First-principles data

Crystal  Symmetry  Case  lab value  Functional  Remark  Result
hexagonal FeGe  P6/mmm, #191  +1.5% isotropic strain within the (10-10) plane  unstrained FeGe (hexagonal, P6/mmm): c = 4.054 Å (X-ray diffraction)  r2SCAN  -  unit-cell edge length c 4.172 angstrom; ρ 7.069 g/cm³; mean nearest-neighbor separation 2.504 angstrom; distance from germanium to the closest atom in its first coordination shell 2.490 angstrom; maximum first-shell Ge–neighbour separation r_max 2.540 angstrom; lattice strain Δd/d0 of the (10-10) planes -0.682 %
B3 MgSe  -  +1.2% shear, axes [001] and [110]  unstrained MgSe (zinc blende, F-43m): band gap 4.05 eV (300 K)  HSE06  -  calculated smallest valence-to-conduction band gap at the same k-point 3.608 eV
rhombohedral TiFe3CoAu  R3m, #160  -  -  TM  doubtful  near-Fermi-level density of states (DOS, window half-width ≈ 0.4 eV) 0.851 states/eV per atom; spin polarization near EF -42.27 %; largest atomic spin magnetic moment 2.315 μ_B
trigonal ZrTiSnSe6  P3m1, #156  -  -  HSE06+D3(BJ)  -  calculated smallest valence-to-conduction band gap at the same k-point 0.843 eV